{"formula": "LiAlNbP3", "sg": "Ama2", "case": "at the lattice parameters of LiAlVP3", "xc": "DFT (LDA)", "remark": "doubtful: the average over energy may be far from the value at the Fermi level itself, and can even change the other way", "density of states within about 0.4 eV of the Fermi level [states/eV per atom]": 0.330}
{"formula": "NiAs-type NiSe", "xc": "rSCAN", "density of states within about 0.4 eV of the Fermi level [states/eV per atom]": 0.646}
{"formula": "Ba2Fe4P3Br3", "sg": "Amm2", "case": "+3% uniaxial deformation along [100]", "xc": "DFT (PBE)", "density of states within about 0.4 eV of the Fermi level [states/eV per atom]": 0.629, "spin polarisation near the Fermi level [%]": -31.59, "largest spin moment on one atom [μB]": 2.441}
{"formula": "HfTi6C2N5", "sg": "R3m", "case": "-3.6% isotropic strain within the (0001) plane", "xc": "DFT (PBEsol)", "density of states within about 0.4 eV of the Fermi level [states/eV per atom]": 0.310, "energy relative to the unstrained cell [meV/atom]": 47.58, "mean in-plane stress, positive in tension [GPa]": -22.57}
{"formula": "In3Al3N5P", "sg": "P3m1", "case": "+1.6% isotropic strain within the (0001) plane", "xc": "DFT (LDA)", "density of states within about 0.4 eV of the Fermi level [states/eV per atom]": 0.093}
{"formula": "TiMo2SnSe8", "sg": "C2/m", "xc": "DFT (r2SCAN)", "density of states within about 0.4 eV of the Fermi level [states/eV per atom]": 0.513}
{"formula": "Mg2NiCd2Zn", "sg": "F222", "case": "+2% uniaxial deformation along [100]", "xc": "vdW-DF2", "density of states within about 0.4 eV of the Fermi level [states/eV per atom]": 0.339, "energy relative to the unstrained cell [meV/atom]": 1.335, "uniaxial stress, positive in tension [GPa]": 1.183}
{"formula": "NbWV2O8", "sg": "Cmm2", "case": "-1.2% isotropic strain within the (100) plane", "xc": "DFT (PBE)", "density of states within about 0.4 eV of the Fermi level [states/eV per atom]": 0.403, "spin polarisation near the Fermi level [%]": 9.63, "largest spin moment on one atom [μB]": 1.341}